When Mn2P4O13 in P21/c, no. 14 is calculated with r2SCAN+U, the hole effective mass along b is 35 m_e.
When C14H16F3NO2 in P-1, no. 2 is calculated with r2SCAN+rVV10, the effective mass of holes at 3° to the a-axis is 7.9 m_e, the effective mass of holes at 20° to the b-axis is 45 m_e and the effective mass of holes at 7° to the ab-plane normal is 50 m_e.
When AgN3O4 in Pbca, no. 61 is calculated with r2SCAN, the hole effective mass along b is 2.6 m_e and the hole effective mass along c is 11 m_e.
When LiTlTe2 in I-42d, no. 122 is calculated with r2SCAN+rVV10, the hole effective mass in the ab plane is 0.68 m_e and the hole effective mass along c is 0.70 m_e.
We ran r2SCAN on CoSbP in P21/c, no. 14 and found that its m_h* along [10−1] is 0.21 m_e, its hole effective mass along b is 0.41 m_e and its m_h* along [101] is 1.5 m_e.
When Mg7SiN6 in Ibam, no. 72 is calculated with r2SCAN, the hole effective mass along c is 0.96 m_e, the hole effective mass along b is 1.2 m_e and the hole effective mass along the a axis is 2.4 m_e.
We ran r2SCAN on K3ScMo3O12 in Pca21, no. 29 and found that its hole effective mass along c is 15 m_e, its hole effective mass along b is 17 m_e and its hole effective mass along the a axis is 43 m_e.
When CsMgAs in P4/nmm is calculated with r2SCAN+rVV10, the hole effective mass in the ab plane is 0.60 m_e and the hole effective mass along c is 5.6 m_e.
When CsAg2F7 in C2/c is calculated with r2SCAN, the hole effective mass along b is 6.1 m_e, the valence-band hole effective mass at an angle of 5° to c is 7.3 m_e and the hole effective mass at 5° from the normal to the bc plane is 10 m_e.
When BaCrO4 in Pnma, no. 62 is calculated with r2SCAN, the hole effective mass along b is 2.4 m_e, the hole effective mass along c is 7.2 m_e and the hole effective mass along the a axis is 25 m_e.
We ran r2SCAN+U on LuUO4 in R-3m, no. 166 and found that its hole effective mass in the ab plane is 4.2 m_e.
When CeYPdSe3 in Cmcm, no. 63 is calculated with r2SCAN, the hole effective mass along c is 0.35 m_e, the hole effective mass along the a axis is 1.4 m_e and the hole effective mass along b is 1.4 m_e.